Simulation summary

1. triclinic Li4H16As3PC4O12 (space group No. 1): HSE06+D3 a 4.610 angstrom, cell length b 9.426 angstrom, lattice parameter c 9.474 angstrom, density ρ 2.192 g/cm^3, mean nearest-neighbour (NN) spacing 1.308 angstrom